DFT results

At the r2SCAN+rVV10 level, a capacitor at V = 0 (film: wurtzite Al0.67Sc0.33N (0001), both electrodes: TiN (111) with Ti termination) (8 cation planes thick, ordered alloy with zigzag chains of the rarer cation, rock-salt TiN strained to fit the film, single domain, with Y in place of all the outermost cations at its top interface, polarized away from the top interface, planes counted from the interface that the polarization points away from) (remark: not checked against measurements; the electrode is strained by up to 5.6%) shows a DOS(EF) of cation plane 1 of 0.34 per eV per cation, a DOS(EF) of cation plane 2 of 0.078 per eV per cation, a DOS(EF) of cation plane 3 of 0.014 per eV per cation, a DOS(EF) of cation plane 4 of 0.0024 per eV per cation, a DOS(EF) of cation plane 5 of 0.00046 per eV per cation and a DOS(EF) of cation plane 6 of 0.00087 per eV per cation.